Hf2Co3Si (P63/mmc), temperature: 1600
functional: PET-MAD, by classical dynamics
average linear CTE (300–1600 K, MD with a universal MLIP): 10.0 ×10⁻⁶ K⁻¹

Pm2O3 (C2/m), temperature: 1600
functional: PET-OMat
average linear CTE (300–1600 K, MD with a universal MLIP): 13.7 ×10⁻⁶ K⁻¹
axial CTE anisotropy α_max − α_min (300–1600 K, universal MLIP MD): 4.4 ×10⁻⁶ K⁻¹

LiOsMoO6 (P42nm), temperature: 1600
functional: PET-OMat
average linear CTE (300–1600 K, MD with a universal MLIP): 17.3 ×10⁻⁶ K⁻¹
axial CTE anisotropy α_max − α_min (300–1600 K, universal MLIP MD): 0.6 ×10⁻⁶ K⁻¹

Ba2NiNbO6 (R-3m), temperature: 1600
functional: PET-OMat
average linear CTE (300–1600 K, MD with a universal MLIP): 21.6 ×10⁻⁶ K⁻¹
axial CTE anisotropy α_max − α_min (300–1600 K, universal MLIP MD): 3.3 ×10⁻⁶ K⁻¹

Ba2CuPdO4 (P21/m), temperature: 1600
functional: PET-OMat
average linear CTE (300–1600 K, MD with a universal MLIP): 23.3 ×10⁻⁶ K⁻¹
axial CTE anisotropy α_max − α_min (300–1600 K, universal MLIP MD): 35.7 ×10⁻⁶ K⁻¹